## SrCdGeSe4 (Ama2)
r2SCAN+rVV10 results
splitting of the top two valence bands: 0.08 eV

## KZnB3O6 (P-1)
r²SCAN results
splitting of the top two valence bands: 0.01 eV

## K2CeSb2S6 (C2/m)
r2SCAN+rVV10 results
splitting of the top two valence bands: 0.44 eV

## Sr2IrTaO6 (strontium iridium tantalum oxide) (C2/m)
r²SCAN results
splitting of the top two valence bands: 0.01 eV

## Hf3N4 (Fd-3m)
r²SCAN results
splitting of the top two valence bands: 0.00 eV

## C34H28O16 (P-1)
r2SCAN+rVV10 results
splitting of the top two valence bands: 1.13 eV

## LiBaYCl6 (lithium barium yttrium chloride) (P-31c)
r2SCAN+rVV10 results
splitting of the top two valence bands: 0.00 eV

## Na8CeSi6O18 (R-3m)
r²SCAN results
splitting of the top two valence bands: 0.00 eV